Crystal, Space group, Theory, Median of the optical transition energies [eV]
N, Immm, r²SCAN+D3(BJ), 11.80
Li3N, Cmcm, HSE06+BSE, 4.737